DFT results

Formula, Space group, Case, Theory, Remark, E_form [eV atom⁻¹], expt.
IrPt3Ni3, "R-3, #148", -, HSE06, doubtful: it includes the strain energy of another functional's geometry, -0.18, -
VCdI4, "C2/m, #12", "2D form, number of layers: 1", r²SCAN+D3(BJ), -, -0.95, -
SrCa2Te3, "Immm, #71", -, vdW-DF3-opt2, -, -1.77, -
14H-PbI2, "P3m1, #156", -, HSE06, doubtful: it includes the strain energy of another functional's geometry, -0.80, PbI2 (P-3m1): formation enthalpy -175.48 kJ/mol (298 K)
Au4GeBi2, P21/m, -, HSE06, doubtful: it includes the strain energy of another functional's geometry, 0.07, -
Fr3CuAg2Sb2, "C2/m, #12", -, PBEsol, -, -0.21, -
Y3CuO6, "P-1, #2", -, r2SCAN, -, -3.08, -
Ti4TaAl5, "P4/mmm, #123", -, SevenNet-l3i5 (machine-learned potential), -, -0.40, -
La8P4SeS2, "C2/m, #12", -, HSE06, -, -1.93, -
AgCuNiSn, R-3m, -, r2SCAN, -, 0.06, -
Co3CuAl3, "R3m, #160", -, PBEsol, doubtful, -0.06, -
Ag5Cu4, "Fmm2, #42", -, PBEsol, -, 0.09, -